Calculated properties

r2SCAN meta-GGA gives Co₂CsF₆ [Fd3̄m] a current spin polarization along the optimal direction of 0.0 %, a maximal altermagnetic spin-splitting energy of 0.00 eV, an average AM spin splitting of 0.000 eV and an E(lowest non-altermagnetic order) − E(lowest altermagnetic order) of -236.4 meV per magnetic atom.
r2SCAN meta-GGA predicts that Be₃P₂ [P4₂/nmc] has a volume per atom of 13.2 A^3/atom.
r2SCAN meta-GGA gives UNaN₂ [C2/c] an E_form of -1.27 eV/atom.
r2SCAN meta-GGA gives ReTaNiO₆ [P4₂nm] an E_form of -2.10 eV/atom.
r2SCAN meta-GGA gives NpCdF₆ [P2₁/m] a volumetric mass density of 7.67 g/cc, a decomposition energy ΔEd (compound minus competing phases) of -3 meV/atom and a crystal binding energy relative to isolated atoms of 4.78 eV/atom.
r²SCAN+rVV10 predicts that CuTlS [P4/nmm] has a volume per atom of 20.5 A^3/atom.
HSE06 hybrid DFT predicts that SnBr₂ [Pmn2₁] has a calculated direct gap Eg^dir of 3.01 eV. When SnBr2 (Pnma) is measured, the band gap is 3.4 eV.
r²SCAN+U gives W2MoO6 [P42/mnm] a volume per atom of 11.7 A^3/atom.
r2SCAN meta-GGA gives MgP₂H₄ [P4̄m2] an E_form of -0.21 eV/atom.
HSE06 hybrid DFT predicts that ZnNa₂H₄ [Cmcm] has a calculated band-gap energy of 4.21 eV.
r²SCAN+rVV10 predicts that TiNBr [Pca2₁] has a calculated band-gap energy of 2.06 eV.
DFT (PBE) predicts that ScGe [Cmcm] has a magnetization M of 0.00 μB/atom.